formula & space group & case & theory & result \\
\hline
RuPtPdNi & Pmmm & +1.5% shear strain between [001] and [010] & LDA & density of states within about 0.2 eV of the Fermi level 1.452 states/eV per atom; energy relative to the unstrained cell 1.409 meV/atom; shear stress 2.239 GPa \\
Al2 As1 P3 Sb2 & Amm2 & - & LAK & calculated band gap 0.00 eV \\
Zn4SnSiO8 & I-4 & - & r²SCAN & calculated band gap 2.36 eV \\
In1 O3 Sc1 & R3c & - & MACE-MPA-0 (machine-learned potential) & volume 12.6 Å³ per atom \\